{"compound": "clean (0001) surface of ruthenium in comparison with amorphous HfO2 bearing 6.7 OH per square nanometer", "system": "initial uptake of dichlorobis(cyclopentadienyl)hafnium after the inhibitor acetylacetone (enol) (100 Pa; a layer with a one-molecule gap in each cell wherever it stays), precursor supplied at 10 Pa", "method": "transition-state theory on r²SCAN+rVV10 (no better than guessing on published processes)", "remark": "this method missed its lab check on sticking probabilities; first steps on ideal surfaces, not a film's selectivity; one patch of a glass that a learned potential made; the limits are for a further step that takes 1 s or no time; this approach missed its lab check on selectivity; uptake on HfO2 may be too low; uptake on Ru(0001) is rough", "lower limit of log10 of the uptake-rate ratio Ru(0001)/HfO2 at 150 °C": 11.1, "lower limit of log10 of the uptake-rate ratio Ru(0001)/HfO2 at 250 °C": 8.8, "lower limit of log10 of the uptake-rate ratio Ru(0001)/HfO2 at 350 °C": 7.2, "orders of magnitude by which uptake on Ru(0001) is faster than on HfO2 at 150 °C, upper limit": 17.0, "orders of magnitude by which uptake on Ru(0001) is faster than on HfO2 at 250 °C, upper limit": 17.4, "orders of magnitude by which uptake on Ru(0001) is faster than on HfO2 at 350 °C, upper limit": 16.8}